First-principles data

trigonal AsPSiZn (space group No. 156) was studied in DFT (PBEsol), where its VRH shear modulus G equals 35.92 GPa, its polycrystalline Young's modulus (Hill) equals 92.84 GPa, its C<sub>11</sub> equals 129.9 GPa, its C<sub>12</sub> equals 67.75 GPa, its C<sub>13</sub> equals 28.89 GPa and its C<sub>33</sub> equals 159.8 GPa.